Simulation summary

[r2SCAN+rVV10] pristine monoclinic ZrO2(-111), Br atom (in Br3Si; bonded to Si; one of 2 alike) of reacted SiBr4 (split into Br3Si (on O and Zr) and Br (on Zr)), 0.75 nm⁻² coverage (remark: other products may be lower): r(Br-Si) = 2.18 Å, height along the surface normal, measured from the adsorbate-free slab's topmost heavy atom = 3.0 Å